At the r2SCAN level, Pb$_{2}$MnTeO$_{6}$ (Fm$\bar{3}$m) (remark: not the ground state) shows a heat of formation of -1.39 eV atom⁻¹.

At the PET-MAD-S 1.6 (machine-learned potential) level, Rb3AuI2 (I4/mmm) shows a G$_{H}$ of 5.68 GPa, an aggregate Young's modulus Y (VRH) of 14.36 GPa, an elastic stiffness constant C$_{11}$ of 17.97 GPa, an elastic stiffness constant C$_{12}$ of 11.03 GPa, an elastic stiffness constant C$_{13}$ of 1.54 GPa and an elastic stiffness constant C$_{33}$ of 26.97 GPa.

According to r2SCAN, Sc$_{2}$NiZn (P4/mmm) has a density of states within about 0.2 eV of the Fermi energy of 0.588 states/eV per atom.

At the PET-MAD-S 1.6 (machine-learned potential) level, ordered Hf$_{1.5}$Ti$_{0.5}$Zr$_{2}$N (Fmmm) shows a S-wave velocity of the polycrystalline material of 2.569 km/s and an elastic Debye temperature θ$_{D}$ of 326.7 K.

At the r2SCAN level, zinc blende Sn$_{0.5}$Ge$_{0.5}$ (-0.75% (110) biaxial strain) shows a density of states within about 0.2 eV of the Fermi energy of 0.013 states/eV per atom, a strain energy per atom of 1.391 meV atom⁻¹ and an average in-plane stress (tensile positive) of -0.948 GPa.

According to PBEsol, Zr2GaC (R-3m) has a ρ(300 K) of 20.4 micro-ohm cm.

At the PBEsol level, orthorhombic LaInO$_{3}$ (uniaxially strained by -0.75% along [100]) shows a theoretical E$_{gap}$ of 2.89 eV.

According to PBEsol, CrMn$_{2}$Ru (Fm$\bar{3}$m) (remark: doubtful) has a cell volume per atom of 12.4 Å³/atom.

According to r2SCAN+D3(BJ)-ATM+SOC, Sc$_{6}$Bi$_{2}$SbS$_{3}$ (C2/m) (uniaxially strained by -0.8% along [010]) has a density of states within about 0.4 eV of the Fermi energy of 0.484 states/eV per atom, a strain energy per atom of 0.435 meV atom⁻¹ and a longitudinal stress in uniaxial tension (+) or compression (−) of -0.863 GPa.

According to optB88-vdW, SnHfSi$_{2}$O$_{7}$ (C2) has a heat of formation of -2.87 eV atom⁻¹.

According to PET-MAD-S 1.6 (machine-learned potential), Fr2KInH2F4 (I4/mmm) has a G$_{H}$ of 14.15 GPa, an aggregate Young's modulus Y (VRH) of 36.59 GPa, an elastic stiffness constant C$_{11}$ of 56.11 GPa, an elastic stiffness constant C$_{12}$ of 30.15 GPa, an elastic stiffness constant C$_{13}$ of 16.62 GPa and an elastic stiffness constant C$_{33}$ of 37.46 GPa.

At the PBEsol level, TiAu$_{4}$ (I4/m) (uniaxially strained by -0.75% along [100]) shows a cell volume per atom of 16.5 Å³/atom.

According to HSE06, La$_{3}$Zn$_{2}$Ga (P4/mmm) (+1.5% (100) biaxial strain) has a lowest ω$_{opt}$(Γ) (< 0 if imaginary) of 56.13 cm-1.

At the r2SCAN level, BiGaF6 (R-3) (-1% biaxial strain in the (11-20) plane) shows a theoretical E$_{gap}$ of 5.44 eV.

According to r2SCAN, NaAgYInI$_{6}$ (R3) (+2% equibiaxial strain in (0001), other strain components zero) has a strain energy per atom of 3.641 meV atom⁻¹ and an average in-plane stress (tensile positive) of 0.703 GPa.

At the HISS+SOC level, ordered Mg$_{0.2}$Cd$_{0.2}$Zn$_{0.6}$Te (R3m) shows a theoretical E$_{g}$ (direct) of 2.061 eV.